Within DFT (r2SCAN), Sc2Ti3B2C4 (P63/mmc) is found to have a net magnetization of 0.00 μB per atom.

Within DFT (r2SCAN), NaBiS$_2$ (sodium bismuth sulfide) (Ccc2, #37) is found to have an atomic volume of 23.9 Å3/atom.

La$_{22}$GdThO$_{32}$Cl$_8$ (P4mm, #99) was studied in DFT (r2SCAN), where its atomic volume equals 19.5 Å3/atom.

Within hybrid DFT (HSE06), K3Co2TaN4 (P-1) is found to have a calculated smallest valence-to-conduction band separation at the same k-point of 1.98 eV.

Within r2SCAN+rVV10, KLa3Ga4 (Pmmn) is found to have a volumetric mass density of 4.89 g/cc, an energy relative to competing phases of 49 meV atom⁻¹, a crystal binding energy relative to isolated atoms of 3.82 eV/atom and a N(E$_F$) of 0.56 per eV per atom.

Pb$_2$ZrO$_6$ (Pbcn, #60) was studied in DFT (r2SCAN), where its atomic volume equals 13.3 Å3/atom.

Within DFT (r2SCAN), Mg3Cu2Al (Fd-3m) is found to have an atomic volume of 16.5 Å3/atom.

In$_{14}$CrGe$_6$S$_{28}$ (P-1, #2) was studied in r2SCANh, where its calculated band gap E$_g$ equals 1.58 eV.

PtTlPb (P4/nmm, #129) was studied in r2SCAN+rVV10, where its shear modulus equals 22 GPa and its E equals 60 GPa.

CsY$_3$Zr$_5$N$_9$ (P3m1, #156) was studied in r2SCAN+rVV10, where its energy relative to competing phases equals 33 meV atom⁻¹ and its N(E$_F$) equals 0.18 per eV per atom.

Within r2SCAN+rVV10, Pt$_2$NiAl (P4/mmm, #123) is found to have a net magnetization of 0.21 μB per atom.

Within DFT (r2SCAN), LuHf2ON3 (Cmcm) is found to have a shear modulus of 132 GPa and an E of 330 GPa.

CsCo24Ge26 (P-62m) was studied in DFT (r2SCAN), where its atomic volume equals 14.9 Å3/atom.

Ti2MnCu2Cd2 (I4/mmm) was studied in DFT (r2SCAN) (remark: the magnetic order is undecided), where its net magnetization equals 0.00 μB per atom.

Within DFT (r2SCAN), HgPt$_4$Te$_3$ (P6$_3$/mmc, #194) is found to have a heat of formation of -0.25 eV/atom.

Ta$_{15}$SnGeC$_{14}$ (P3m1, #156) was studied in DFT (r2SCAN), where its net magnetization equals 0.00 μB per atom.